α-cristobalite SiO2(101) with 4.9 single silanols per nm², band of the Si-O stretch of OH bonded to Si (mixed with the bend of OH bonded to Si; motion of the slab's own bonds; 9 modes per cell) at the reacting site before the step O-H* + Hf(OMe)4 → O-Hf(OMe)3* + MeOH, 1.6 nm² cell by rev-vdW-DF2 -> average length of the bonds undergoing the stretching vibration 1.645 angstrom